{"formula": "ordered Cs0.75Rb0.25CO", "sg": "Amm2", "xc": "DFT-HSE06", "remark": "doubtful: the cell and its end members may not have kept one structure", "mixing energy relative to CsCO and RbCO in the I4/mmm structure [meV atom⁻¹]": 4.995}